Simulation summary

According to B3LYP-D4/C-PCM, the second transition state in the aqueous cleavage of the Si-O bond of Si((CH2)3NH2)(OH)2-OSiH3 (a cluster model of a low-k film or a silane's monolayer) by HF2⁻ (3 further explicit waters, etchant at 1 mol/L, associative path; at this point: Si-O breaks) has a distance between the central Si and the leaving O of 2.314 Å and an absolute value of the imaginary frequency of 168 cm-1.
At the B3LYP-D4/C-PCM level, the 2nd TS of Si-O scission in SiO2 wet etching (etchant H3PO4, water solvent, cluster model Si(OSiH3)(OH)2-OSiH3) (3 further explicit waters, etchant at 1 mol/L, associative path; at this point: H transfer) shows a distance between the central Si and the leaving O of 1.830 Å and an absolute value of the imaginary frequency of 463 cm-1.
At the B3LYP-D4/C-PCM level, intermediate 2 of the Si(OH)F2-OSiH3 + HF2⁻ reaction in water (Si–O scission, cluster model of SiO2) (4 further explicit waters, etchant at 1 mol/L, associative path; at this point: adduct) shows a distance between the central Si and the leaving O of 1.793 Å.
At the B3LYP-D4/C-PCM level, the second transition state in the aqueous cleavage of the Si-O bond of SiF-O at a corner of the cage Si4O6, whose other corners bear H (a cluster model of SiO2) by water (3 further explicit waters, in pure water, associative path; at this point: H transfer) shows a distance between the central Si and the leaving O of 1.684 Å and an absolute value of the imaginary frequency of 490 cm-1.
At the B3LYP-D4/C-PCM level, the second intermediate in the aqueous cleavage of the Si-O bond of Si(OH)3-OSn(OH)3 (a cluster model of a silicate of Sn) by H3PO4 (3 further explicit waters, etchant at 1 mol/L, associative path; at this point: adduct) shows a distance between the central Si and the leaving O of 1.651 Å.
At the ωB97X-D3(BJ) level, the product complex of the gas-phase reaction Si(OCH3)3(CH2CH2CH3) + Si(OH)(OSiH3)3 → Si(OCH3)2(CH2CH2CH3)(OSi(OSiH3)3) + CH3OH (singlet; second reactant: a molecular model of a lone silanol; surface modeled: silica) shows an interatomic distance R(Si-O) for the bond cleaved during the reaction of 3.35 Å, a Mayer bond order for the silicon–oxygen bond that undergoes cleavage in the reaction of 0.03, an interatomic distance R(H-O) for the bond cleaved during the reaction of 2.81 Å, a Mayer bond order for the hydrogen–oxygen bond that undergoes cleavage in the reaction of 0.00, a separation of the silicon and oxygen atoms between which the reaction forms a bond of 1.63 Å and a bond order (Mayer) of the Si–O bond formed on going from reactants to products of 1.13.
According to B3LYP-D4/C-PCM, the third intermediate in the aqueous cleavage of the Si-O bond of Si(OSiH3)3-OH (a cluster model of SiO2) by HF with HCl (3 further explicit waters, etchant at 1 mol/L, its parts already together, associative path; at this point: adduct) has a distance between the central Si and the leaving O of 1.707 Å, an internuclear separation R(Si–F) of the new bond of 1.690 Å and an angle θ between the newly formed bond and the bond to the leaving group (LG) of 89 °.
According to B3LYP-D4/C-PCM, the transition state in the aqueous cleavage of the Si-O bond of SiH(SiH3)2-OH (a cluster model of silicon) by H3PO4 (3 further explicit waters, etchant at 1 mol/L, direct path with no adduct; at this point: Si-O forms, Si-O breaks and 3 H transfers) has a distance between the central Si and the leaving O of 1.815 Å, an absolute value of the imaginary frequency of 388 cm-1, a Si···O distance for the bond being formed of 2.179 Å and an entering group–reaction centre–leaving group angle of 178 °.
According to B3LYP-D4/C-PCM, the first transition state in the aqueous cleavage of the Si-O bond of Si(OH)3-OGa(OH)2(H2O) (a cluster model of a silicate of Ga) by acid hydrolysis with H3O⁺ (3 further explicit waters, etchant at 1 mol/L, associative path; at this point: Si-O forms) has a distance between the central Si and the leaving O of 1.733 Å, an absolute value of the imaginary frequency of 124 cm-1, a Si···O distance for the bond being formed of 2.261 Å and an entering group–reaction centre–leaving group angle of 176 °.
According to B3LYP-D4/C-PCM, the second intermediate in the aqueous cleavage of the Si-O bond of Si(C3H7)(OH)2-OSiH3 (a cluster model of a low-k film or a silane's monolayer) by HF (3 further explicit waters, etchant at 1 mol/L, associative path; at this point: adduct) has a distance between the central Si and the leaving O of 2.008 Å, an internuclear separation R(Si–F) of the new bond of 1.705 Å and an angle θ between the newly formed bond and the bond to the leaving group (LG) of 173 °.
According to ωB97X-D3(BJ), an intermediate of the gas-phase silylation Rh(C2H4)2(acac) + Si2H6 → Rh(C2H4)2(SiH3) + SiH3OC(CH3)(CHC(CH3)(O)) (singlet, whose only reacting bonds are the old Rh-O and the new Rh-Si; acac: acetylacetonate) has a separation of the silicon and oxygen atoms between which the reaction forms a bond of 2.78 Å and a bond order (Mayer) of the Si–O bond formed on going from reactants to products of 0.00.
At the B3LYP-D4/C-PCM level, the second intermediate in the aqueous cleavage of the Si-O bond of Si(OH)F2-OSiH3 (a cluster model of SiO2) by water (helped by H2PO4⁻) (3 further explicit waters, etchant at 1 mol/L, associative path; at this point: adduct) shows a distance between the central Si and the leaving O of 1.679 Å.
According to B3LYP-D4/C-PCM, the second transition state in the aqueous cleavage of the Si-O bond of SiH2(OH)-OSiH3 (a cluster model of hydrogen silsesquioxane) by HF with H3O⁺ (3 further explicit waters, etchant at 1 mol/L, its parts already together, associative path; at this point: H transfer) has a distance between the central Si and the leaving O of 1.809 Å and an absolute value of the imaginary frequency of 393 cm-1.
At the B3LYP-D4/C-PCM level, the first transition state in the aqueous cleavage of the Si-O bond of Si(OCH3)2(CH2CH2CH3)-OCH3 by OH⁻ (3 further explicit waters, etchant at 1 mol/L, associative path; at this point: Si-O forms) shows a distance between the central Si and the leaving O of 1.671 Å, an absolute value of the imaginary frequency of 162 cm-1, a Si···O distance for the bond being formed of 2.431 Å and an entering group–reaction centre–leaving group angle of 79 °.
At the ωB97X-D3(BJ) level, the homogeneous gas-phase silylation step Si(OCH3)4 + SiH4 → CH3OSi(OCH3)(SiH3)OCH3 + CH3OH shows a reacting Si-O bond length in reactant 1 of 1.63 Å, a first-reactant Mayer bond order for the Si–O bond that undergoes reaction of 1.21, a q_Hirshfeld(Si) in the first reactant of 0.55 e, a r(H-Si) for the reacting bond of reactant 2 of 1.48 Å and a MBO of the reacting H–Si bond in reactant 2 of 0.96.
According to B3LYP-D4/C-PCM, the third transition state in the aqueous cleavage of the Si-O bond of Si(OH)3-OSiF3 (a cluster model of SiO2) by water (3 further explicit waters, in pure water, associative path; at this point: Si-O breaks) has a distance between the central Si and the leaving O of 2.267 Å and an absolute value of the imaginary frequency of 174 cm-1.
According to B3LYP-D4/C-PCM, the third transition state in the aqueous cleavage of the Si-O bond of Si(OSiH3)F2-OSiH3 (a cluster model of SiO2) by HF (4 further explicit waters, etchant at 1 mol/L, associative path; at this point: H transfer) has a distance between the central Si and the leaving O of 1.832 Å and an absolute value of the imaginary frequency of 184 cm-1.
According to B3LYP-D4/C-PCM, the second intermediate in the aqueous cleavage of the Si-O bond of SiF3-OSi(OH)3 (a cluster model of SiO2) by acid hydrolysis with H3O⁺ (3 further explicit waters, etchant at 1 mol/L, associative path; at this point: adduct) has a distance between the central Si and the leaving O of 1.650 Å.
At the B3LYP-D4/C-PCM level, the third intermediate in the aqueous cleavage of the Si-O bond of Si(OSiH3)F2-OSiH3 (a cluster model of SiO2) by HF (6 further explicit waters, etchant at 1 mol/L, associative path; at this point: adduct) shows a distance between the central Si and the leaving O of 1.903 Å.
According to B3LYP-D4/C-PCM, the first intermediate in the aqueous cleavage of the Si-O bond of Si((CH2)3NH2)(OH)2-OSiH3 (a cluster model of a low-k film or a silane's monolayer) by HF with H3O⁺ (3 further explicit waters, etchant at 1 mol/L, its parts already together, associative path; at this point: adduct) has a distance between the central Si and the leaving O of 1.788 Å, an internuclear separation R(Si–F) of the new bond of 1.780 Å and an angle θ between the newly formed bond and the bond to the leaving group (LG) of 174 °.
According to B3LYP-D4/C-PCM, the second transition state in the aqueous cleavage of the Si-O bond of Si(CH3)2(CH2OC(O)(C(CH3)(=CH2)))-OCH3 by acid hydrolysis with H3O⁺ (3 further explicit waters, etchant at 1 mol/L, associative path; at this point: Si-O breaks and H transfer) has a distance between the central Si and the leaving O of 2.520 Å and an absolute value of the imaginary frequency of 248 cm-1.
According to B3LYP-D4/C-PCM, the third intermediate in the aqueous cleavage of the Si-O bond of Si(OSi(OH)3)2F-OSi(OH)3 (a cluster model of SiO2) by water (3 further explicit waters, in pure water, associative path; at this point: adduct) has a distance between the central Si and the leaving O of 2.008 Å.
At the B3LYP-D4/C-PCM level, the first transition state in the aqueous cleavage of the Si-O bond of SiF3-OSi(CH3)3 (a cluster model of a silylated oxide or low-k film) by HF (3 further explicit waters, etchant at 1 mol/L, associative path; at this point: Si-F forms and 2 H transfers) shows a distance between the central Si and the leaving O of 1.597 Å, an absolute value of the imaginary frequency of 264 cm-1, a Si···F distance for the bond being formed of 2.257 Å and an entering group–reaction centre–leaving group angle of 84 °.
According to B3LYP-D4/C-PCM, the first transition state in the aqueous cleavage of the Si-O bond of Si(OSiH3)3-OH (a cluster model of SiO2) by acetic acid (3 further explicit waters, etchant at 1 mol/L, associative path; at this point: Si-O forms and H transfer) has a distance between the central Si and the leaving O of 1.695 Å, an absolute value of the imaginary frequency of 285 cm-1, a Si···O distance for the bond being formed of 2.038 Å and an entering group–reaction centre–leaving group angle of 84 °.
At the B3LYP-D4/C-PCM level, the second intermediate in the aqueous cleavage of the Si-O bond of Si(OH)2-O in the ring Si(OH)2O(Si(OH)2O) (a cluster model of strained SiO2) by water (helped by H3PO4) (3 further explicit waters, etchant at 1 mol/L, associative path; at this point: adduct) shows a distance between the central Si and the leaving O of 1.735 Å.
According to B3LYP-D4/C-PCM, the second transition state in the aqueous cleavage of the Si-O bond of Si(CH3)2F-OSiH3 (a cluster model of a low-k organosilicate) by H3PO4 (3 further explicit waters, etchant at 1 mol/L, associative path; at this point: Si-O breaks and 3 H transfers) has a distance between the central Si and the leaving O of 1.986 Å and an absolute value of the imaginary frequency of 723 cm-1.
According to B3LYP-D4/C-PCM, the third intermediate in the aqueous cleavage of the Si-O bond of Si(OSiH3)F2-OSiH3 (a cluster model of SiO2) by water (helped by HF) (3 further explicit waters, etchant at 1 mol/L, associative path; at this point: adduct) has a distance between the central Si and the leaving O of 1.645 Å.
At the B3LYP-D4/C-PCM level, the intermediate minimum on the reaction profile for Si–O scission by OH⁻ in the water-solvated SiO2 model cluster Si(OH)3-OSiF3 (3 further explicit waters, etchant at 1 mol/L, associative path; at this point: adduct) shows a distance between the central Si and the leaving O of 1.861 Å.
According to B3LYP-D4/C-PCM, the second transition state in the aqueous cleavage of the Si-O bond of Si(OSiH3)F2-OSiH3 (a cluster model of SiO2) by H2SO4 (3 further explicit waters, etchant at 1 mol/L, its parts already together, associative path; at this point: H transfer) has a distance between the central Si and the leaving O of 1.789 Å and an absolute value of the imaginary frequency of 461 cm-1.
According to B3LYP-D4/C-PCM, the third transition state in the aqueous cleavage of the Si-O bond of Si(OH)3-OSi(OH)3 (a cluster model of SiO2) by HF (3 further explicit waters, etchant at 1 mol/L, associative path; at this point: Si-O breaks) has a distance between the central Si and the leaving O of 2.244 Å and an absolute value of the imaginary frequency of 137 cm-1.
According to B3LYP-D4/C-PCM, the fourth transition state in the aqueous cleavage of the Si-O bond of Si(OH)F2-OSiH3 (a cluster model of SiO2) by water (helped by NH4⁺) (3 further explicit waters, etchant at 1 mol/L, associative path; at this point: Si-O breaks) has a distance between the central Si and the leaving O of 2.143 Å and an absolute value of the imaginary frequency of 102 cm-1.
At the B3LYP-D4/C-PCM level, the first transition state in the aqueous cleavage of the Si-O bond of Si(SiH3)3-OH (a cluster model of silicon) by F⁻ (3 further explicit waters, etchant at 1 mol/L, associative path; at this point: Si-F forms) shows a distance between the central Si and the leaving O of 1.701 Å, an absolute value of the imaginary frequency of 103 cm-1, a Si···F distance for the bond being formed of 2.149 Å and an entering group–reaction centre–leaving group angle of 81 °.